SbI2F6 [Fmmm] was studied in optB86b-vdW, where its D_calc equals 4.32 g cm⁻³, its formation energy with respect to competing phases equals 95 meV atom⁻¹ and its electronic DOS g(EF) equals 0.43 per eV per atom. Rh₆LiB₄ [P6̄m2] was studied in r²SCAN, where its D_calc equals 9.27 g cm⁻³, its formation energy with respect to competing phases equals 161 meV atom⁻¹, its atomization energy per atom equals 5.63 eV/atom and its electronic DOS g(EF) equals 0.46 per eV per atom. barium copper tin selenide [Ama2] was studied in r²SCAN, where its net magnetization equals 0.00 μB per atom. Within GGA-PBEsol, Re₃As₇ [Im3̄m] is found to have a D_calc of 10.75 g cm⁻³ and an electronic DOS g(EF) of 0.63 per eV per atom. Al₆BaGe₂ [P4/mmm] (wavelength: 532, thickness: 10) was studied in GGA-PBEsol, where its minimum plasma energy over polarizations equals 4.43 eV, its reflectance (532 nm) equals 69 %, its plasmonic quality factor −ε1/ε2 at 532 nm equals 0.34, its CIE L* equals 86, its a* equals -1 and its CIE 1976 colour parameter b* equals -4. Within harmonic phonons (r2SCAN+U, with PBEsol+U's Born charges), FeNi₃O₄ [C2/m] is found to have a r2SCAN+U frequency of the lowest zone-center optical mode (imaginary reported as negative) of 171 1/cm, a r2SCAN+U maximum zone-center phonon frequency without the nonanalytic correction of 553 1/cm, a lowest vibrational frequency among modes that double the unit cell (r2SCAN with Hubbard U, negative for an unstable mode) of 105 1/cm, an imaginary soft-mode frequency from r2SCAN with a Hubbard U correction (most negative value, 0 if none) of 0 1/cm, a highest r2SCAN+U phonon frequency of 578 1/cm and a ⟨ωph⟩ (r2SCAN+U) of 314 1/cm. Within G0W0 from r2SCAN, ordered Cs₀.₇₅Rb₀.₂₅O [C2] (start: r²SCAN) is found to have a minimum over k of Ec(k) − Ev(k) in r2SCAN-based G0W0 of 4.21 eV and an Eg,dir − Eg (G0W0 on r2SCAN) of 0.00 eV. Within r2SCAN, of the electrons alone, at long wavelengths, brannerite-type magnesium metavanadate [C2/m] is found to have a refractive index (RI) of 2.160 and an optical birefringence of 0.375.